DFT results

According to r2SCAN, Zn12Sn5Si7N24 (P1) has a shear modulus of 97 GPa and a Young's modulus of 247 GPa.

According to r2SCAN, trigonal MgPtTeO6 (P-31c) has a calculated band gap of 2.65 eV.

According to r²SCAN+rVV10, monoclinic NiTiF8 (C2/m) has a bulk modulus of 40 GPa.

At the r²SCAN+U level, orthorhombic CuMgVO4 (Cmcm) shows a bulk modulus of 130 GPa.

At the r²SCAN+rVV10 level, PbBi25MnThTe7Se11S3 (P1) (remark: the magnetic order is undecided) shows a largest atomic moment of 4.42 μB, a magnetisation of 0.04 T, a size of the spin polarisation at Fermi level of 2 % and a lead of parallel spins over the best other order of 0.0 meV per magnetic atom.

At the r2SCAN level, monoclinic Cu21W11Se2S42 (C2) shows a net magnetic moment of 0.00 μB per atom.

According to HSE06, Sr11InSb9 (Iba2) has a calculated least direct gap of 1.48 eV and a calculated band gap with spin-orbit coupling of 1.28 eV.

At the r²SCAN+rVV10 level, rhombohedral Bi3InO6 (R-3) shows a bulk modulus of 78 GPa.